Simulation summary

Task: estimate the EAM (force field) result for Ti2Au [I4/mmm] (remark: doubtful: it relaxed to a cell whose proportions differ from the given one's by over 8%).
Answer: minimum optical phonon frequency ω_min at the Γ point (imaginary modes negative) 95.63 cm-1

Q: What does r2SCAN give for L12 TiCo3 (under biaxial strain of +0.75% in the (001) plane) (remark: doubtful)?
A: The minimum optical phonon frequency ω_min at the Γ point (imaginary modes negative) is 182.0 cm-1.

Q: What does r2SCAN give for ScTaO4 [C2/c] (-3.6% biaxial strain in the (001) plane)?
A: The minimum optical phonon frequency ω_min at the Γ point (imaginary modes negative) is 124.9 cm-1.

Q: What does PBEsol give for Ni2CuAl [Pmmm]?
A: The minimum optical phonon frequency ω_min at the Γ point (imaginary modes negative) is 177.7 cm-1, the electron-phonon interaction constant lambda is 0.130 and the electron mean free path (EMFP) at 300 K is 22.06 nm.

Q: What does r2SCAN give for ordered Sn0.125Ge0.125Si0.75 [Pmm2] (under 4 GPa)?
A: The minimum optical phonon frequency ω_min at the Γ point (imaginary modes negative) is 73.40 cm-1.

Task: estimate the PET-OMAD-S+D3(BJ) (machine-learned potential) result for HfSSe [P3m1] (under biaxial strain of -1% in the (0001) plane).
Answer: minimum optical phonon frequency ω_min at the Γ point (imaginary modes negative) 21.72 cm-1

Q: What does MACE-MPA-0 (machine-learned potential) give for Y2TeH4 [R-3m]?
A: The minimum optical phonon frequency ω_min at the Γ point (imaginary modes negative) is 97.64 cm-1.

Task: estimate the r2SCAN result for ZnAlBS4 [I-4].
Answer: minimum optical phonon frequency ω_min at the Γ point (imaginary modes negative) 125.5 cm-1, relative permittivity εr (electronic contribution, averaged over directions) 5.151, n∞ (orientational average) 2.269 and Δn (ne − no) 0.007

Task: estimate the HSE06 result for Ta4CuGa [I422].
Answer: minimum optical phonon frequency ω_min at the Γ point (imaginary modes negative) 59.27 cm-1

Q: What does r2SCAN give for V2WIn [P4/mmm] (constrained to the Ti2WIn lattice) (remark: doubtful)?
A: The minimum optical phonon frequency ω_min at the Γ point (imaginary modes negative) is 100.3 cm-1.

Task: estimate the PET-OMat-S (machine-learned potential) result for Pd5Sn [C2/m] (under biaxial strain of -3% in the (010) plane).
Answer: minimum optical phonon frequency ω_min at the Γ point (imaginary modes negative) 90.15 cm-1

Task: estimate the r2SCAN result for B7P2As3Sb2 [R3m].
Answer: minimum optical phonon frequency ω_min at the Γ point (imaginary modes negative) 67.47 cm-1, Tr(κL)/3 at 300 K 157.6 W m⁻¹ K⁻¹, κL (⊥ c, 300 K) 212.8 W m⁻¹ K⁻¹ and lattice thermal conductivity (κxx + κyy + κzz)/3 at 300 K with one isotope per element 180.3 W m⁻¹ K⁻¹

Q: What does HSE06 give for Mg2Cu3Bi [R-3m]?
A: The minimum optical phonon frequency ω_min at the Γ point (imaginary modes negative) is 55.89 cm-1.

Q: What does PBEsol give for ordered Cd0.5Zn0.5S0.625Se0.375 [P3m1]?
A: The minimum optical phonon frequency ω_min at the Γ point (imaginary modes negative) is 20.01 cm-1.

Q: What does r2SCAN give for InGaO3 [Pcca] (constrained to the BiGaO3 lattice)?
A: The minimum optical phonon frequency ω_min at the Γ point (imaginary modes negative) is -97.43 cm-1, the relative permittivity εr (electronic contribution, averaged over directions) is 4.532 and the n∞ (orientational average) is 2.129.

Q: What does PBEsol give for CsPbBr3 [Cmcm] ((010)-plane biaxial strain: +3.6%, cell clamped out of plane)?
A: The minimum optical phonon frequency ω_min at the Γ point (imaginary modes negative) is 18.33 cm-1, the relative permittivity εr (electronic contribution, averaged over directions) is 4.072 and the n∞ (orientational average) is 2.018.

Q: What does r2SCAN+D3(BJ) give for TiS2 [P63mc]?
A: The minimum optical phonon frequency ω_min at the Γ point (imaginary modes negative) is 29.40 cm-1.

Q: What does r2SCAN give for BaScLiSSe2 [Cmcm] (under biaxial strain of +1% in the (100) plane)?
A: The minimum optical phonon frequency ω_min at the Γ point (imaginary modes negative) is 62.85 cm-1, the relative permittivity εr (electronic contribution, averaged over directions) is 6.185 and the n∞ (orientational average) is 2.487.

Q: What does PBEsol give for ScAgZnAl [F-43m] (+1% biaxial strain in the (001) plane)?
A: The minimum optical phonon frequency ω_min at the Γ point (imaginary modes negative) is 119.9 cm-1.

Task: estimate the r2SCAN result for ordered Mg0.2Zn0.8O [I-4m2].
Answer: minimum optical phonon frequency ω_min at the Γ point (imaginary modes negative) 89.48 cm-1, relative permittivity εr (electronic contribution, averaged over directions) 3.983 and n∞ (orientational average) 1.996

Q: What does SOGGA give for TiZn2Si [P4/mmm]?
A: The minimum optical phonon frequency ω_min at the Γ point (imaginary modes negative) is 161.4 cm-1.

Q: What does LDA give for hexagonal GaTe [P63/mmc]?
A: The minimum optical phonon frequency ω_min at the Γ point (imaginary modes negative) is 19.48 cm-1.

Task: estimate the PET-OMAD-S (machine-learned potential) result for Ca3Mg3Ga2 [P-62m].
Answer: minimum optical phonon frequency ω_min at the Γ point (imaginary modes negative) 88.07 cm-1

Task: estimate the PET-OMat-S (machine-learned potential) result for ScHfZr3 [Cm] (under biaxial strain of +2.4% in the (001) plane).
Answer: minimum optical phonon frequency ω_min at the Γ point (imaginary modes negative) 80.01 cm-1